Computed values

crystal & space group & case & functional & result \\
\hline
In4GaP2As3 & Imm2 & (100) surface, 8.5 Å film & GGA-PBE & mean nearest-neighbor separation 2.558 Å; film thickness t from the outermost nuclear positions 7.033 Å; separation of the closest pair of atoms 2.468 Å \\
GaPO4 & I-4, No. 82 & (100) facet, film thickness 4.9 Å & GGA-PBEsol & mean nearest-neighbor separation 1.582 Å; film thickness t from the outermost nuclear positions 4.325 Å; separation of the closest pair of atoms 1.464 Å \\
CdPSe3 & R-3, No. 148 & two-dimensional (2D) nanosheet, 1 ML & rev-vdW-DF2 & mean nearest-neighbor separation 2.340 Å; z_max − z_min of the atomic positions 3.584 Å; lattice constant a 6.555 Å \\
GeSc2Te4 & I-4m2 & (100) surface, 8.7 Å film & GGA-PBEsol & mean nearest-neighbor separation 2.789 Å; film thickness t from the outermost nuclear positions 6.743 Å; separation of the closest pair of atoms 2.709 Å \\